Simulation summary

Calculations on Al$_3$CW$_8$ (space group P422, no. 89) with MS2 (remark: doubtful: it includes the strain energy of another functional's geometry) yield an E$_{mix}$ (ref. W$_2$Al and W$_2$C, both I4/mcm) of 61.77 meV atom⁻¹.